DFT results

We ran MACE-MPA-0 (machine-learned potential) on NiMgO2 (space group I41/amd) ((001) biaxial strain, ε = +1%) (remark: not the ground state; without LO-TO splitting) and found that its highest phonon wavenumber at q = 0 (without LO–TO splitting) is 430 cm^-1. When As2O2Se (space group I4/mmm) is calculated with N12, the calculated band gap Eg is 0.00 eV. When Mo2VTa2 (space group R-3m) is calculated with RPA@r2SCAN, the formation energy is -0.09 eV per atom. We ran r2SCAN+D3(BJ) on AgCaSb (space group F-43m) and found that its formation energy is -0.75 eV per atom. We ran r2SCAN on B5P2AsSb2 (space group C2) and found that its mean electronic dielectric constant ε∞ is 10.19 and its static refractive index n(0) averaged over directions is 3.193. We ran LDA on InAsS (space group P21/m) (under uniaxial strain of +0.8% in the [100] direction) and found that its softest optical mode frequency at q = 0 (negative if unstable) is 32.03 cm^-1. When Ga2Ni2MgLa (space group P-3m1) (P = 9 GPa) is calculated with MS-PBEl, the calculated band gap Eg is 0.00 eV. When ordered Sn0.25Si0.75 (space group Cm) is calculated with r2SCAN, the average distance between Si and its 4 nearest neighbours is 2.448 Å.